PBEsol on HSE06 geometries gives P on Si's site next to a vacancy of Si in 3C-SiC (F-43m) (3C polytype, charge -1, spin 1, about Cs symmetry) a summed spin population Σρ(C) of 1.86 electrons, a summed spin population Σρ(P) of 0.00 electrons and a summed spin population Σρ(Si) of 0.14 electrons.